Calculations on SiH2Br2 adsorbed on the (010) surface of ScSi with mixed Sc/Si termination (lattice parameters c < a < b) with rev-vdW-DF2 (remark: an adsorbate has partly split; some starts fell apart, so it may be short-lived) yield a d(Br_ads–Sc_surf), shortest of 2.72 Å, a d(Si_ads–Sc_surf), shortest of 2.80 Å, a d(H_ads–Sc_surf), shortest of 2.19 Å, a r(Br–Si) within the adsorbate of 2.78 Å and a maximum Si-H bond length within the adsorbate of 1.58 Å.

With HSE06//r2SCAN+rVV10, we obtain for the reaction O(surface) + 1/2 S2(g) → S(surface) + 1/2 O2(g) on initially bare rutile SnO2(110), after replacing 2.3 O per nm² by S (1.29 nm² cell) (remark: not checked against measurements; sensitive to the slab's thickness) a coverage-averaged reaction energy, 0 → this coverage of 0.99 eV.

Calculations on a 3-atom Ag cluster on monolayer 1T-SnS2 (lowest heaped or upright form) with r2SCAN+rVV10 yield a shortest Ag-Ag bond length in the cluster of 2.62 Å, a closest contact with a surface S atom of 2.49 Å, a Q_Bader of the cluster of 0.59 e, a net spin magnetization of the cluster by Hirshfeld partitioning of 0.0 Bohr magnetons and an adhesion energy from a single-point free-cluster reference at the supported geometry (positive if bound) of 3.01 eV.

Calculations on an O atom (of a hydroxyl; neighbours Zn at 2.09 Å (which has 4 O), In at 2.16 Å (6 O), In at 2.32 Å (5 O); H at 0.995 Å; 1.0 Å from the defect) at interstitial H (charge +1; as a hydroxyl; nearest metals Zn at 2.5 Å, Zn at 2.5 Å, In at 2.7 Å, In at 2.7 Å and In at 2.7 Å) in amorphous phase of In-Ga-Zn-O with 1:1:2 cation stoichiometry (broadening of 1 eV, energy axis shifted so the ZnO peak matches experiment) with r2SCAN with half a core hole (remark: not checked against measurements; a learned potential made the glass; includes a lasting rearrangement of the glass) yield an O K-edge peak absorption cross section (single peak) of 1.72 Mb.

With binary-encounter-Bethe (BEB) theory on G0W0 levels//ωB97X-D3(BJ), we obtain for gaseous TaCl5(C2H4) (name: pentachloro(ethylene)tantalum) (remark: not checked against measurements) a maximum total electron ionization cross section σ_max of 27.1 Å² and an E(σ_max) for electron-impact ionization of 69 eV.

With r2SCAN+rVV10, we obtain for a surface Zr atom (bonded to 6 O, and to 2 Br of the adsorbate; 1.3 Å below the adsorbate-free surface's top heavy atom) beside reacted Br2 (split into Br (on Zr) and Br (on O and Zr)) on bare monoclinic ZrO2(-111) (coverage 0.75 per nm²) (remark: other products may be lower) a shortest Zr–O bond of 2.11 Å, a length of the longest zirconium–oxygen bond of 2.25 Å, a minimum substrate–adsorbate bond length d(Zr–Br) of 2.85 Å and a maximum Zr–Br bond distance to the adsorbate of 3.03 Å.

With RPBE//r2SCAN+rVV10, we obtain for the reaction O-H* + SiH2Cl2 → O-SiH2Cl* + HCl (first ligand exchange) on hydroxylated α-Al2O3(0001), with 5.1 terminal OH and 5.1 bridging OH per nm² (periodic cell with a 1.37 nm² cross section) (remark: not checked against measurements) an E_ads before reaction (negative = bound) of 0.63 eV, a net energy change from isolated reactants to isolated products of -0.07 eV, a pre-desorption reaction energy E_rxn (vs. separated reactants) of 0.49 eV and an energy change on desorption of the product molecule (adsorbed → gas) of -0.56 eV.

With ωB97M-V/SMD//B3LYP-D4, we obtain for the aqueous-phase hydrolysis of the Si-O linkage by water in the SiH2(GeH3)-OH cluster representing SiGe (3 additional explicit water molecules, pure water, associative mechanism) (remark: this method missed its lab check) a gas-phase electronic contribution to the activation free energy at 25 °C of 52.5 kJ/mol, a continuum solvation contribution to the Gibbs energy of activation at 25 °C of -12.9 kJ/mol, a ZPE part of the Gibbs barrier (25 °C) of 9.7 kJ/mol, a thermal enthalpy part of the Gibbs energy barrier at 25 °C of -3.0 kJ/mol and an entropic barrier −TΔS‡ at 25 °C of 47.3 kJ/mol.

Calculations on the etch step (*Si)SiF3 + *Ge-F → *Si-*Ge + SiF4(g), where the two that stay were already bonded before the step (SiF4 leaving, with a neighbour's F; once the site has reacted with 2 F2) on F-terminated Si0.5Ge0.5(100)-(2×1) with one F per dimer atom (site: Si, initial bonds (Å): F 1.56, F 1.58, F 1.60, Si 2.33, bond broken: 2.33 Å, cell area: 1.22 nm²) with HSE06-D3(BJ)//r2SCAN+rVV10 (remark: not checked against measurements; may include the relief of strain in an etched pit; one random arrangement of the alloy) yield a reaction energy to the adsorbed products, before desorption of 0.00 eV.

With PBE0-D3(BJ)/SMD//B3LYP-D4, we obtain for SiH2(GeH3)-GeH3 + NH4⁺/F⁻ (aqueous Si–Ge cleavage, SiGe cluster model) (associative reaction path, 1 M etchant as a preformed complex, 3 added explicit waters) (remark: this method missed its lab check; the change with temperature is unreliable; ωB97M-V's barriers for Ge and SiGe are far above those from measured etch rates) a log10 of the pseudo-first-order Eyring rate constant per bond in s⁻¹ at 80 °C and 1 mol/L preassociated etchant of -2.8.

Calculations on an O atom (bonded to Mo, and to Ga of the surface) of intact adsorbed MoO2Cl2 on pristine In0.5Ga0.5As (110) facet (areal coverage of 0.69 per square nanometer) with r2SCAN on r2SCAN+rVV10 geometries (remark: the alloy is an ordered stand-in) yield a ground-state partial charge on O from Bader analysis of -0.96 e.

Calculations on Cd on Ga's site next to a vacancy of P in zinc-blende GaP (F-43m) (in its lowest form at each charge) with r2SCAN (remark: not checked against measurements) yield a minimum principal component of the elastic dipole tensor for q = 0 (positive = expansive) of -10.0 eV, a median of the three elastic dipole tensor eigenvalues for the defect with charge 0 (positive when the crystal tends to expand) of -3.4 eV and a maximum eigenvalue of the elastic dipole tensor P_ij for q = 0 (positive = expansive) of -3.4 eV.

With r2SCAN, we obtain for Sb substituted at the W position in non-crystalline W50Si20N30 (averaged over sites) (remark: not checked against measurements; a learned potential made the glass; only 1 site gave a value; sites were chosen for an easy hop of the host's atom) a ΔE‡ for the hop into a neighboring W vacancy of 1.22 eV.

Calculations on Ta(N(CH3)2)5(NH3)(ads) → Ta(N(CH3)2)5(ads) + NH3(ads) on the N-terminated ε-TaN(10-11) surface with harmonic transition-state theory on optB88-vdW//rev-vdW-DF2 (remark: the same calculation in rev-vdW-DF2 missed its lab check on barriers) yield a base-10 logarithm of the forward reaction rate constant in s⁻¹ at 200 °C of 8.3, a base-10 logarithm of the forward reaction rate constant in s⁻¹ at 300 °C of 8.8 and a base-10 logarithm of the forward reaction rate constant in s⁻¹ at 400 °C of 9.1.

Calculations on bulk ZnO (P63mc) in which arsenic occupies 2.78% of the zinc positions (impurity density 1.2×10²¹ cm⁻³) (periodic charge-neutral dopants, lattice of the undoped crystal from r2SCAN, site point group m, no spin-orbit coupling) with HSE06 on r2SCAN geometries (remark: not checked against measurements; another form is close in energy, and other methods may prefer it) yield a ΔE on doping of the lowest split VBM level of -0.032 eV, a weight of the lowest split VBM level in the spectral function of 41 %, a dopant-induced energy shift of the second-lowest-lying state split from the valence-band edge of 0.028 eV and a SW of the 2nd-lowest VBM sublevel of 38 %.

Calculations on an O atom (bonded to 3 In and 1 Zn; 3.13 Å from the defect) at an O vacancy with one H 4.1 Å away (charge -1; as H on metal; the missing O was bonded to 2 In and 2 Zn; the metals nearest to the vacant site are Zn at 1.6 Å, In at 1.8 Å, In at 2.5 Å, In at 3.1 Å and Zn at 3.3 Å) in amorphous In-Zn oxide (In:Zn = 1:1) with LAK on r2SCAN geometries (remark: such values missed their lab check; a learned potential made the glass; metals trap two of the electrons, and in HSE06 such forms are almost never as stable as charge +1) yield a ¹⁷O quadrupole coupling C_Q (eQV_zz/h) of -3.75 MHz.